When La4W5ReO24 (P1, #1) is calculated with HSE (remark: the magnetic order is undecided), the net magnetic moment is 0.03 μB/atom.

We ran r2SCAN+rVV10 on CsAl2SbTe2 (P-4m2) and found that its net magnetic moment is 0.00 μB/atom.

When Hf2ZrN4 (I-42d, #122) is calculated with r²SCAN, the net magnetic moment is 0.00 μB/atom.

We ran r2SCAN+rVV10 on VO2 (P2_1/c, #14) and found that its net magnetic moment is 0.33 μB/atom.

When CsCu7Sn8 (P-3m1, #164) is calculated with r2SCAN+rVV10, the net magnetic moment is 0.00 μB/atom.

When Pd4Pt2AsTe11 (P-3m1, #164) is calculated with r²SCAN, the net magnetic moment is 0.00 μB/atom.

We ran r²SCAN on Dy4Zn3Al3As9 (P-3m1, #164) (remark: 4f moments left out) and found that its net magnetic moment is 0.00 μB/atom.

When ordered Ge0.25Si0.75 (I-42d, #122) is calculated with HSE, the net magnetic moment is 0.00 μB/atom.